A surface Ru atom (bonded to 9 Ru, and to 2 C and Ru of the adsorbate; 0.2 Å above the adsorbate-free surface's top heavy atom) beside reacted RuCp2 (split into C10H9Ru (on Ru) and H (on Ru)) on bare Ru(0001) (coverage 0.99 per nm²) was studied in RPBE ΔSCF on r²SCAN+rVV10 geometries (remark: its lab check passed, but had no case like this; other products may be lower), where its Fermi-referenced Ru 3d5/2 XPS binding energy calibrated to a single measured peak equals 279.95 eV and its binding energy offset of the ruthenium 3d5/2 photoemission peak from the substrate's own peak equals -0.05 eV.